First-principles data

SiMe2Cl2 adsorbed on Ru(0001), with a quarter layer of O in hcp hollows (2×2), molecularly adsorbed at 0.99 per nm²
functional: vdW-DF2
remark: at best metastable, as a reacted form is lower in r2SCAN+rVV10
shortest Cl-Ru bond length between adsorbate and surface: 2.84 angstrom